Computed values

Compound  System  Theory  Remark  Result
polar orthorhombic (Pca21) ZrO2 with Mn on 3.12% of the cation sites and compensating vacancies on 1.56% of the O sites  zero pressure, one Zr31MnO63 SQS  DFT (LDA)  not checked against measurements  unit-cell dimension a 5.206 Å; cell parameter b 5.013 Å; unit-cell parameter c 5.042 Å
wurtzite ZnO alloyed with Na and Sc at 4.17% and 4.17% of the cation sites, respectively  zero pressure, one Zn44Na2Sc2O48 SQS  r2SCAN+rVV10  not checked against measurements  unit-cell dimension a 3.251 Å; unit-cell parameter c 5.199 Å